DFT results

compound & system & theory & remark & result \\
\hline
BH$_3$* → BH$_2$* + H* on Ir(211) precovered with 3.7 B/nm² & periodic surface cell of 1.09 square nanometres & harmonic transition-state theory on r2SCAN+rVV10//rev-vdW-DF2 & the same calculation in rev-vdW-DF2 missed its lab check on clean surfaces' barriers; no saddle was found on the path & log10 of the reactive uptake coefficient per gas-surface collision at T = 300 °C 0.0 \\
the reaction (CH3)2NNH2* → N(CH3)2* + NH2* on Ru(0001) precovered with 9.8 CO per nm² & 1.02 nm² cell & harmonic transition-state theory on optB88-vdW//rev-vdW-DF2 & the same calculation in rev-vdW-DF2 missed its lab check on clean surfaces' barriers; the layer rearranges into a higher form than its reference, and a lower one may exist; any barrier to entering the layer is left out; may be too fast, as any rise to the separated fragments isn't counted & common logarithm of the reaction probability per surface collision from the gas phase at 300 °C, layer blocking not included -1.9 \\
N$_2$H$_4$* → NH$_2$NH* + H* on Mo(321) precovered with 3.0 (CH$_3$)$_3$CN/nm² & periodic surface cell of 1.67 square nanometres & harmonic transition-state theory on rev-vdW-DF2 & this method missed its lab check on clean surfaces' barriers; the layer has a lower arrangement that the search missed; the search may have missed a lower arrangement of the layer; any barrier to entering the layer is left out & common logarithm of the reaction probability per surface collision from the gas phase at 300 °C, layer blocking not included 0.0 \\
conversion of surface-bound HCHO to surface-bound CH$_2$ and one O adatom on Rh(111) with acac preadsorbed at an areal density of 1.9 nm⁻² & 1.57 nm² cell, acac: acetylacetonate & harmonic transition-state theory on r2SCAN+rVV10//rev-vdW-DF2 & the same calculation in rev-vdW-DF2 missed its lab check on clean surfaces' barriers; any barrier to entering the layer is left out; the slab's lower magnetic state isn't used & common logarithm of the reaction probability per surface collision from the gas phase at 300 °C, layer blocking not included -2.5 \\